SevenNet-0+D3(BJ) (machine-learned potential) predicts that the neutral point defect Bi_{Sb} (site 1 of 3) in BiSb3Te6 in Cm, monoclinic (vs. pure elements, 30 atoms/cell) has a ΔE_f of -0.24 eV.
GGA-PBE predicts that the neutral point defect Va_{Pb} in PbCaF4 in R-3m, rhombohedral (-1% biaxial strain in the (0001) plane (cubic {111}), 24-atom supercell, referenced to the pure elements) (remark: doubtful: it includes the strain energy of another functional's geometry) has a ΔE_f of 4.94 eV.